Q: What does r2SCAN give for Pb_Ga in Mn2Fe4Ga2C (P4/mmm, tetragonal) (25% Pb doping)?
A: The density of states within about 0.4 eV of the Fermi level is 0.555 states/eV per atom, the spin polarisation near the Fermi level is -36.82 %, the net spin moment of the cell is 33.74 μB and the largest spin moment on one atom is 3.140 μB.

Task: estimate the r2SCAN result for Bi substituting for Cu in PtCu3 (Pm-3m) (1 in 24).
Answer: substitution energy 0.88 eV

Q: What does PBEsol give for the (101) surface of MnCo4 (I4/m) (8.7 Å film)?
A: The net magnetic moment is 1.58 μB/atom.

Q: What does r2SCAN give for Sr2NiH5 (I4mm, tetragonal)?
A: The volume is 12.9 Å³/atom.

Task: estimate the LDA+U result for a free-standing 2D crystal of Sn2NiF6 (P-3, trigonal) (1L).
Answer: hole mass (harmonic mean over directions) 7.569 m_e and largest spin moment on one atom 1.759 μB

Q: What does PBEsol give for Mg5Ga2(001) surface (C2/c, monoclinic) (6.8 Å thick film)?
A: The density of states within about 0.2 eV of the Fermi level is 0.384 states/eV per atom.

Q: What does r2SCAN give for CdGePAs (Cc, monoclinic)?
A: The lattice constant a is 8.301 Å, the lattice constant b is 8.304 Å, the lattice constant c is 6.871 Å and the β of the conventional cell is 126.5 °.

Q: What does r2SCAN+rVV10 give for Bi2OS2 (C2/m)?
A: The mean electron effective mass is 0.28 m_e.

Q: What does LDA give for a (110) film of Al2Se3 (about 7 Å thick)?
A: The ionization energy is 6.31 eV.

Q: What does PBEsol give for V8Ir (I4/mmm)?
A: The volume is 13.0 Å³/atom.

Q: What does PBEsol give for YScAsTe(11-20) surface (R3m, rhombohedral) (10.0 Å thick film)?
A: The surface energy is 1.13 J/m2.

Q: What does r2SCAN+rVV10 give for As_Sb in LaAuSb (P63/mmc, hexagonal) (site fraction 1/12)?
A: The substitution energy is -0.02 eV.